{"formula": "nickel monosilicide", "sg": "Pnma, orthorhombic", "case": "added V atom, kick-out configuration on an Ni site", "xc": "r2SCAN", "partial charge on vanadium from Bader analysis [e]": 0.92, "μ(V) [μB]": 0.86, "relaxation volume [Å^3]": 17.9, "shortest vanadium-silicon distance [Å]": 2.39, "shortest vanadium-nickel distance [Å]": 2.47}
{"formula": "trimolybdenum silicide", "sg": "Pm-3n, cubic", "case": "interstitial vanadium atom", "xc": "r2SCAN", "partial charge on vanadium from Bader analysis [e]": 0.47, "μ(V) [μB]": 0, "relaxation volume [Å^3]": 20.1, "shortest vanadium-molybdenum distance [Å]": 2.23, "shortest vanadium-silicon distance [Å]": 2.29}
{"formula": "substitutional V on the W site in amorphous WSi2", "case": "mean value over the sites sampled", "xc": "r2SCAN", "remark": "a learned potential made the glass", "Bader partial charge of vanadium [e]": 0.88, "Bader volume of V [Å^3]": 10.0, "magnetic moment per V atom [μB]": 0, "nearest-neighbour distance from V [Å]": 2.40}
{"formula": "one V atom on free-standing monolayer 1H-WSe2 with two neighbouring empty Se columns", "case": "where it lands", "xc": "r2SCAN+rVV10", "Bader partial charge of vanadium [e]": 0.75, "Hirshfeld magnetic moment of V [μB]": 0.60, "total spin moment M_tot [μB]": 1, "r_min(V–W) [Å]": 2.45, "r_min(V–Se) [Å]": 2.56}
{"formula": "titanium mononitride", "sg": "Fm-3m, cubic", "case": "interstitial vanadium diffusion", "xc": "r2SCAN", "Bader charge of V in the lowest-energy configuration [e]": 0.94, "V magnetic moment in the lowest-energy configuration [μB]": 0, "ground-state relaxation volume [Å^3]": 19.4, "shortest V-N distance in the lowest-energy state [Å]": 1.88, "shortest V-Ti distance in the lowest-energy state [Å]": 1.94}